compound; space group; theory; direction-averaged hole mass mh (harmonic mean) [mₑ]
ZrNCl; R-3m; LDA; 0.874